Computed values

| Crystal | Symmetry | Case | Theory | Result |
|---|---|---|---|---|
| GeSiS<sub>2</sub>Se<sub>2</sub> | C2, no. 5 | uniaxial strain ∥ [001]: +1%, transverse dimensions constant | DFT-LDA | electron effective mass 0.50 m_e |
| Ga3N2P | P3m1 | - | r2SCAN meta-GGA | volume 14.1 Å³/atom |
| Cd<sub>3</sub>Se<sub>2</sub>Te | P3m1, no. 156 | biaxially strained by +3% in the (0001) plane | DFT-LDA | lowest optical phonon at the zone centre (negative if imaginary) 28.27 cm⁻¹ |
| Mo<sub>3</sub>WSeTe<sub>7</sub> | Pm, no. 6 | - | DFT-LDA | density of states within about 0.4 eV of the Fermi level 0.354 states/eV per atom |
| AlGa<sub>2</sub>N<sub>2</sub>As | P3m1, no. 156 | - | DFT (PBE) | formation energy -0.26 eV/atom |
| Zr<sub>2</sub>PtHfTe<sub>8</sub> | - | isolated sheet | r2SCAN meta-GGA | work function 4.84 eV |
| Bi<sub>2</sub>Sn<sub>6</sub>AuPd | P2, no. 3 | biaxially strained by +2.4% in the (100) plane | PET-MAD-S 1.6 (machine-learned potential) | volume 26.6 Å³/atom |
| Al<sub>2</sub>YTiO<sub>6</sub> | P4/mmm, no. 123 | - | revPBE | magnetic moment 0.10 μB/atom |